DFT results

At the optB88-vdW level, an ultrathin sheet of β-ZrNI (thickness 1 layer) shows an ionization energy of 5.46 eV. According to DFT (LDA), the (010) Li4AlTaO6 surface [Amm2, no. 38] (15.5 Å thin film) has an ionization energy of 5.42 eV.